Simulation summary

AlCl3 adsorbed on Si(111), with one H on each top Si atom, coverage 0.87 per nm², intact by ωB97M-V//r2SCAN+rVV10 (remark: not checked against measurements) -> adsorption energy E_ads, with ½ E(Al2Cl6) as the adsorbate reference 0.04 eV